Calculated properties

NaCsTeBr4Cl2 (space group C2, no. 5) by HLE16 → mean electronic relative permittivity 2.561, long-wavelength refractive index (mean over directions) 1.600
yttrium aluminum arsenide Y3AlAs4 (space group R3m, no. 160) by r2SCAN meta-GGA → mean electronic relative permittivity 7.587, long-wavelength refractive index (mean over directions) 2.755
LiIBr2 (space group P63/mmc), +2% uniaxial strain along [1-100], other dimensions held by r2SCAN meta-GGA (remark: doubtful) → mean electronic relative permittivity 4.358, long-wavelength refractive index (mean over directions) 2.088
ZnBaTe2O7 (space group Ama2, no. 40), pressure: 7.5 GPa by r2SCAN+D3(BJ)-ATM → mean electronic relative permittivity 4.135, long-wavelength refractive index (mean over directions) 2.034
ordered Si0.75Ge0.25O2 (space group P-4, no. 81) by DFT (PBEsol) → mean electronic relative permittivity 2.381, long-wavelength refractive index (mean over directions) 1.543, birefringence (extraordinary less ordinary index) 0.011
cadmium hafnium tin oxide Cd2HfSnO6 (space group R3, no. 146) by DFT (PBEsol) → mean electronic relative permittivity 4.997, long-wavelength refractive index (mean over directions) 2.236
ordered MgSn0.5Ge0.5O3 (space group R3, no. 146) by DFT (PBEsol) → mean electronic relative permittivity 3.829, long-wavelength refractive index (mean over directions) 1.957, birefringence (extraordinary less ordinary index) -0.103
WMoInKO8 (space group P3m1, no. 156) by r2SCAN meta-GGA → mean electronic relative permittivity 2.884, long-wavelength refractive index (mean over directions) 1.698, birefringence (extraordinary less ordinary index) -0.046
PtTl2Br4Cl2 (space group I4/mmm, no. 139) by r2SCAN meta-GGA → mean electronic relative permittivity 4.632, long-wavelength refractive index (mean over directions) 2.152
titanium hafnium oxide TiHf2O6 (space group P-31m, no. 162) by DFT-LDA → mean electronic relative permittivity 6.314, long-wavelength refractive index (mean over directions) 2.513, birefringence (extraordinary less ordinary index) -0.092
Ca3Al2Te6 (space group R3), -2% biaxial strain in the (0001) plane by DFT (PBEsol) (remark: doubtful) → mean electronic relative permittivity 7.375, long-wavelength refractive index (mean over directions) 2.716
double perovskite LuBa2SbO6 by DFT (PBEsol) → mean electronic relative permittivity 4.433, long-wavelength refractive index (mean over directions) 2.105, birefringence (extraordinary less ordinary index) 0.000
NiAs-type MgSe by HLE16 → mean electronic relative permittivity 5.424, long-wavelength refractive index (mean over directions) 2.329, birefringence (extraordinary less ordinary index) -0.024 [experimental value: MgSe (phase not stated): refractive index = 2.42 (at 589 nm); MgSe (rock-salt, Fm-3m): electronic permittivity = 5.95]
LuMgNO (space group P4/mmm, no. 123) by DFT (PBEsol) (remark: doubtful) → mean electronic relative permittivity 8.482, long-wavelength refractive index (mean over directions) 2.912
ordered LiAlTe0.5Se1.5 (space group C2, no. 5) by DFT (PBEsol) → mean electronic relative permittivity 5.479, long-wavelength refractive index (mean over directions) 2.341
Al3BP3As (space group Pmm2, no. 25) by DFT (PBEsol) (remark: doubtful) → mean electronic relative permittivity 9.879, mean lattice thermal conductivity at 300 K 29.76 W/(m K), mean lattice thermal conductivity at 300 K with a single isotope of each element 29.87 W/(m K), long-wavelength refractive index (mean over directions) 3.143
Mg2PN3 (space group Cmc21) by DFT-LDA → mean electronic relative permittivity 4.202, long-wavelength refractive index (mean over directions) 2.050
pyrite-type GeN2 (space group Pa-3, no. 205) by AM05 → mean electronic relative permittivity 7.179, long-wavelength refractive index (mean over directions) 2.679, birefringence (extraordinary less ordinary index) 0.000
Na2FrAsSe4 (space group I-42m, no. 121) by DFT (PBEsol) (remark: doubtful) → mean electronic relative permittivity 4.775, long-wavelength refractive index (mean over directions) 2.185
lead zinc selenide PbZn3Se4 (space group R3m, no. 160) by DFT (PBEsol) (remark: doubtful) → mean electronic relative permittivity 8.377, long-wavelength refractive index (mean over directions) 2.894
MgCd3Se4 (space group R3m), on the lattice of MgCd3S4 by r2SCAN meta-GGA → mean electronic relative permittivity 5.766, long-wavelength refractive index (mean over directions) 2.401
rubidium yttrium gallium bromide Rb2YGaBr6 (space group R-3, no. 148), keeping the Rb2ScGaBr6 lattice by DFT (PBEsol) → mean electronic relative permittivity 3.912, long-wavelength refractive index (mean over directions) 1.978, birefringence (extraordinary less ordinary index) -0.040
strontium aluminum arsenide Sr3Al2As4 (space group C2/c, no. 15), pressure: 0.5 GPa by DFT (PBEsol) (remark: doubtful) → mean electronic relative permittivity 9.634, long-wavelength refractive index (mean over directions) 3.104
Ge5HfN8 (space group R-3m, no. 166) by DFT (PBEsol) (remark: doubtful) → mean electronic relative permittivity 7.990, mean lattice thermal conductivity at 300 K 9.819 W/(m K), lattice thermal conductivity across the c axis at 300 K 9.220 W/(m K), mean lattice thermal conductivity at 300 K with a single isotope of each element 10.03 W/(m K), long-wavelength refractive index (mean over directions) 2.827